compound, space group, case, method, result
Ba4SnTeI2, P2/m, 119Sn Mössbauer parameters, r²SCAN+rVV10, isomeric shift of Sn referred to CaSnO3 or SnO2 1.97 mm/s; quadrupole splitting ΔEQ of Sn -0.32 mm/s; principal component of the electric field gradient at the tin site 3.80 ×10²¹ V/m²; electric field gradient asymmetry η at the tin nucleus 0.17
CrPt9Sn2, P4/mmm, 119Sn Mössbauer parameters, r2SCAN, isomeric shift of Sn referred to CaSnO3 or SnO2 1.37 mm/s; quadrupole splitting ΔEQ of Sn -0.06 mm/s; principal component of the electric field gradient at the tin site 0.77 ×10²¹ V/m²; electric field gradient asymmetry η at the tin nucleus 0.00
Ta5Al2Sn, Fmmm, 119Sn Mössbauer parameters, r2SCAN, isomeric shift of Sn referred to CaSnO3 or SnO2 1.47 mm/s; quadrupole splitting ΔEQ of Sn -0.82 mm/s; principal component of the electric field gradient at the tin site 9.62 ×10²¹ V/m²; electric field gradient asymmetry η at the tin nucleus 0.41
Mg5Au3Sn, P63/mcm, 119Sn Mössbauer parameters, r2SCAN, isomeric shift of Sn referred to CaSnO3 or SnO2 2.55 mm/s